Simulation summary

We ran r²SCAN+rVV10 on the band of the bend of OH bonded to Si (mixed with the torsion of OH bonded to Si; the lower in wavenumber of 2 such; one mode per cell) at the reacting site after the step O-HfI3* + NH3 → O-HfI2(NH2)* + HI (earlier: HfI4 binds at O-H and loses I as HI) on alpha-cristobalite SiO<sub>2</sub> (101) surface carrying 4.9 × 10¹⁴ single silanols/cm² (cell area 1.6 nm²) (remark: the product may have lower forms) and found that its participation of the named motion in the band is 56 %.